First-principles data

Formula, Space group, Functional, Mass per unit volume [g/cm3], Decomposition energy (negative if stable) [meV atom⁻¹], E_coh [eV/atom]
Hg2Cd2ZnSe5, I-4m2, r2SCAN+rVV10, 6.60, 23, 2.47